| Compound | Space group | Method | Modulus of rigidity (G) [GPa] | E [GPa] |
|---|---|---|---|---|
| InLuO7SbY | Imma, #74 | r2SCAN | 96 | 245 |
| Ba2CeO6Ti | Fm-3m, #225 | PBEsol | 70 | 182 |
| Hf2N2Ti | C2/m, #12 | r2SCAN | 133 | 331 |
| CuRbSe | P6_3/mmc, #194 | r2SCAN+rVV10 | 25 | 63 |